Computed values

Task: estimate the HSE result for Zr-site Ti (14-fold site) in Zr3Pt5 (P4/mmm) (1 out of 12).
Answer: ΔE_sub 0.51 eV

Q: What does r2SCAN+rVV10 give for Al substituting for Ga (site 2 of 3) in Y2Pt3PdGa4 (C222) (1 in 12)?
A: The ΔE_sub is -0.38 eV.

Task: estimate the OFR2 result for Y-site In (site 3 of 3) in Y5ScN6 (C2/m) (1 out of 15) (remark: doubtful: it includes the strain energy of another functional's geometry).
Answer: ΔE_sub 4.00 eV

Task: estimate the optPBE-vdW result for In-site Ru (site 5 of 6) in In6Al2P5Sb3 (Pm) (1 out of 12).
Answer: ΔE_sub 1.42 eV

Q: What does r2SCAN+SOC give for Se-site Sb (site 4 of 6) in a sheet of PdZrWSe6 (1 out of 18) (remark: doubtful: it includes the strain energy of another functional's geometry)?
A: The ΔE_sub is 0.62 eV.

Task: estimate the DFT-LDA result for Se-site S in YScSe2 (R-3m) (1 out of 14) (remark: doubtful: it includes the strain energy of another functional's geometry).
Answer: ΔE_sub -0.92 eV

Task: estimate the GGA-PBEsol result for Cd substituting for Ti in BaTiO3 (Amm2) (1 in 8) (remark: doubtful).
Answer: ΔE_sub 9.48 eV

Task: estimate the GGA-PBEsol result for S-site Se (4-fold site) in Sc3S4 (P-1) (1 out of 16).
Answer: ΔE_sub 0.51 eV

Task: estimate the r²SCAN result for Cu-site Au in SrCuGe (P213) (1 out of 8).
Answer: ΔE_sub -0.77 eV

Task: estimate the DFT-LDA result for Zr-site Sc (next to 6 S) in Zr3S3Se2Te (P3m1) (1 out of 12) (remark: doubtful: it includes the strain energy of another functional's geometry).
Answer: ΔE_sub -0.05 eV

Q: What does optPBE-vdW give for Ni-site Cu (site 4 of 4) in TiMoNi4Si9 (Cm) (1 out of 12)?
A: The ΔE_sub is 1.62 eV.

Q: What does GGA-PBEsol give for S-site O in AgCd2TlS4 (I-42m) (1 out of 16)?
A: The ΔE_sub is -0.28 eV.

Q: What does MACE-MPA-0 (machine-learned potential) give for Nb-site Hf (site 2 of 2) in Ta2Nb2TiC5 (R3m) (1 out of 8)?
A: The ΔE_sub is -0.96 eV.

Q: What does r²SCAN give for La-site Y in SrLaNiO4 (Cmcm) (1 out of 4) (remark: doubtful)?
A: The ΔE_sub is -0.47 eV.

Q: What does rev-vdW-DF2 give for Sb substituting for Pt in TiPtTe4 (P-3m1) (1 in 4) (remark: doubtful: it includes the strain energy of another functional's geometry)?
A: The ΔE_sub is 1.36 eV.

Q: What does BLYP give for Ni-site Li in Cs2Ni3S4 (P63/mmc) (1 out of 12) (remark: doubtful: it includes the strain energy of another functional's geometry)?
A: The ΔE_sub is -1.13 eV.

Q: What does GGA-PBEsol give for Se substituting for S (site 2 of 2) in AgAlS2 (Pna21) (1 in 16)?
A: The ΔE_sub is 0.42 eV.

Task: estimate the r2SCAN+D3(BJ) result for O-site S in La5B2N4O2 (P-1) (1 out of 4).
Answer: ΔE_sub 1.99 eV

Task: estimate the HSE result for Hf-site vanadium in HfTi3Al2 (P-3m1) (1 out of 6) (remark: doubtful: it includes the strain energy of another functional's geometry).
Answer: ΔE_sub 0.38 eV

Task: estimate the GGA-PBEsol result for Zn substituting for Ag in Zr6AuAg (Pm-3) (1 in 4).
Answer: ΔE_sub -0.39 eV

Q: What does OFR2 give for Au-site Ni (next to 6 Ga and 3 Sc) in ScAuGa (P31m) (1 out of 9) (remark: doubtful: it includes the strain energy of another functional's geometry)?
A: The ΔE_sub is -0.03 eV.

Q: What does GGA-PBEsol give for Si-site Al in GeSiC3 (R-3m) (1 out of 8)?
A: The ΔE_sub is 0.82 eV.

Q: What does SCAN+rVV10 give for In-site Cd (next to 1 P and 3 Sb) in InGaPSb (Cm) (1 out of 9) (remark: doubtful: it includes the strain energy of another functional's geometry)?
A: The ΔE_sub is 0.46 eV.

Task: estimate the r²SCAN result for a Zn substitutional in silicon-III (1 out of 64).
Answer: ΔE_sub 1.02 eV

Q: What does GGA-PBEsol give for Ca-site Ba (12-fold site) in Ca3Zn2Ga9 (C2/m) (1 out of 6)?
A: The ΔE_sub is 0.30 eV.

Task: estimate the GGA-PBEsol result for Si-site Se (site 3 of 5) in 15R-silicon carbide (R3m) (1 out of 35).
Answer: ΔE_sub 5.82 eV

Task: estimate the HSE result for Al-site Mg (site 1 of 3) in GaAl5As4Sb2 (P2) (1 out of 10).
Answer: ΔE_sub 0.85 eV

Task: estimate the r²SCAN result for Al-site Si in Ni5Al2Ge (C2/m) (1 out of 8).
Answer: ΔE_sub 0.20 eV

Q: What does vdW-DF2 give for Pd-site Pt (next to 6 Ag, 4 Pd and 2 Sn) in Pd3Ag2Sn (P2/m) (1 out of 12) (remark: doubtful: it includes the strain energy of another functional's geometry)?
A: The ΔE_sub is 0.16 eV.

Q: What does HSE give for N substituting for O (site 4 of 5) in LiHFeAsO5 (P-1) (1 in 20) (remark: not the ground state; doubtful: it includes the strain energy of another functional's geometry)?
A: The ΔE_sub is 5.07 eV.

Q: What does GGA-PBEsol give for In-site Mg (5-fold site) in CaAg2In2 (Fmmm) (1 out of 12)?
A: The ΔE_sub is 0.31 eV.

Task: estimate the vdW-DF-C09 result for Bi-site W in Mg2YBiO6 (R3) (1 out of 4) (remark: doubtful: it includes the strain energy of another functional's geometry).
Answer: ΔE_sub -5.85 eV